H_i near the a-La2O3/a-SiO2 interface, 3.1 Å inside amorphous La2O3 from interface 1, 1×La + 1×O bonding in charge state +1, 3×La in charge state -1, Fermi level at VBM(a-La2O3), μ referenced to gas-phase H2 | HSE06 (remark: one site in one model; the H stays a proton, with its electrons on the stack's own atoms; not checked against measurements) | E^f (q = 0) 1.01 eV